Within PW91, an orthorhombic TiMn2Sn(100) slab [Ama2, no. 40] (d_slab = 8.8 Å) (remark: doubtful) is found to have a net magnetic moment μ of 0.81 μB per atom.